First-principles data

LiBH$_3$ (No. 15) was studied in DFT-r2SCAN, where its volume equals 7 Å³/atom.